First-principles data

Q: What does DFT-HSE06 give for Rb4AuHCl2 (P2/m, monoclinic)?
A: The mean distance from the Rb site to its 6 nearest neighbours is 3.345 Å.

Q: What does DFT-HSE06 give for Rb3Bi3Te2SSe3 (Cm, monoclinic)?
A: The mean distance from the Rb site to its 6 nearest neighbours is 3.522 Å.